{"formula": "atomic F on the Si-terminated hexagonal MoSi2(10-11) surface", "case": "F at 1.4 at./nm², strongest binding site", "xc": "rev-vdW-DF2", "F height above the topmost atoms of the clean surface [Å]": 1.14, "shortest d(F–Si) [Å]": 1.65, "QTAIM charge of F [e]": -0.86}
{"formula": "interstitial fluorine just below the molybdenum (100) surface", "case": "least strongly bound atom of the F adlayer (10.1 nm⁻², 8 per cell), lowest-energy site at a depth of 2.15 to 4.3 Å, other adatoms remaining on the surface", "xc": "rev-vdW-DF2", "F height above the topmost atoms of the clean surface [Å]": -2.78, "shortest d(F–Mo) [Å]": 2.05, "nearest-neighbor F–F distance between this atom and the rest of the layer [Å]": 5.18, "QTAIM charge of F [e]": -0.81}
{"formula": "atomic F on the Si-terminated C49-TiSi2(021) surface", "case": "axes a < c < b, the most weakly bound atom of an adsorbed layer of 9.8 F atoms/nm² (8 per cell), with the others left on the surface, most stable site", "xc": "rev-vdW-DF2", "remark": "the real surface would probably be partly covered by its own adatoms", "F height above the topmost atoms of the clean surface [Å]": 0.68, "shortest d(F–Si) [Å]": 1.71, "nearest-neighbor F–F distance between this atom and the rest of the layer [Å]": 2.38, "QTAIM charge of F [e]": -0.85}
{"formula": "F penetration TS at PtSi(011) (Si-terminated)", "case": "b<a<c, 1.3 F/nm², connecting the ground-state surface site and the ground-state site at depth ≤ 2.37 Å", "xc": "rev-vdW-DF2", "remark": "the saddle leads to a state with a displaced host atom", "F height above the topmost atoms of the clean surface [Å]": -1.50, "shortest d(F–Si) [Å]": 1.76, "QTAIM charge of F [e]": -0.95}